DFT results

grain boundary diffusion of Co along the Σ7 (321)[-111] symmetric tilt boundary in fcc Cu by DFT-PBEsol (remark: the same calculation in r2SCAN missed its lab check) => Em(Co_Cu–V_Cu) along [-111] 0.88 eV, Em(Co_Cu–V_Cu) along [1-45] 0.88 eV, activation energy for migration of the Co interstitial or interstitialcy along [-111] 0.89 eV, activation energy for migration of the Co interstitial or interstitialcy along [1-45] 0.89 eV